{"formula": "TiRhCu2", "sg": "I4/mmm", "case": "+3% uniaxial strain along [100]", "xc": "DFT-r2SCAN", "lattice constant c [Å]": 8.095, "density [g/cm³]": 8.802, "mean distance to the nearest neighbour [Å]": 2.546, "shortest distance from Cu to its first shell of neighbours [Å]": 2.546, "longest distance from Cu to its first shell of neighbours [Å]": 2.740, "mean transverse strain [%]": -1.167}